PET-OMat-S (machine-learned potential) predicts that SrAuAs in P63/mmc has a lowest optical phonon at the zone centre (negative if imaginary) of 48.02 cm⁻¹.